At the r2SCAN+rVV10 level, As1 S5 Y1 Zr1 (P2_12_12_1) shows a density of 4.20 g/cm³, an energy above competing phases of 38 meV/atom and a cohesive energy of 5.07 eV/atom.
At the DFT-r2SCAN level, Rh2Pd2CdZn3 (P4/mmm) shows a density of 10.53 g/cm³, an energy above competing phases of 15 meV/atom, a cohesive energy of 3.56 eV/atom and a states at Fermi level of 0.36 per eV per atom.
According to DFT-r2SCAN, Ba1 Cs1 F22 H6 N1 Si2 (P1) has a density of 2.80 g/cm³ and an energy above competing phases of 21 meV/atom.
At the DFT-r2SCAN level, Fe10 Ge2 Sb1 Sn2 Ti3 V2 (I4/mmm) shows a density of 8.18 g/cm³, an energy above competing phases of 146 meV/atom, a cohesive energy of 4.46 eV/atom and a states at Fermi level of 0.46 per eV per atom.
In experiments on TiO2 (phase not stated), the cohesive energy is 435 kcal/mol. In experiments on TiO2 (rutile, P42/mnm), the density is 4.25 g/cm³ (from X-ray cell). At the DFT-r2SCAN level, TiO2 (Pnma) shows a density of 2.70 g/cm³, an energy above competing phases of 67 meV/atom and a cohesive energy of 6.71 eV/atom.
According to DFT-r2SCAN, Al2 B1 N3 (Cmc2_1) has a density of 3.39 g/cm³, an energy above competing phases of 192 meV/atom and a cohesive energy of 5.98 eV/atom.
According to DFT-r2SCAN, Fe3Ge (Fm-3m) has a density of 8.38 g/cm³, an energy above competing phases of 65 meV/atom, a cohesive energy of 4.48 eV/atom and a states at Fermi level of 0.71 per eV per atom.
At the DFT-r2SCAN level, TiAu6 (P21/m) shows a density of 16.96 g/cm³, a cohesive energy of 3.80 eV/atom and a states at Fermi level of 0.386 per eV per atom.